a-SiO₂ (4.1 Si-CH₃/nm²), etch step (*O)3Si(CH3) + HF(g) + H2O(g) → (*O)2SiF(CH3) + *OH + H2O(g) (HF breaking the Si-O back bond, with H2O as the proton's relay), at the Si that starts bonded to O at 1.62, O at 1.64, O at 1.67 and C at 1.85 Å, whose 1.62 Å bond breaks, 1.45 nm² cell | r2SCAN+rVV10 (remark: one patch of a glass that a learned potential made; one site of one small amorphous model) | Si-F distance at the transition state (a bond that the reaction forms) 1.85 Å | O-H distance at the transition state (a bond that the reaction forms, shorter of two) 1.05 Å | O-H distance at the transition state (a bond that the reaction forms, longer of two) 1.34 Å | scissile F–H bond length in the transition structure 1.41 Å | scissile O–H bond length in the transition structure 1.12 Å | scissile Si–O bond length in the transition structure 1.74 Å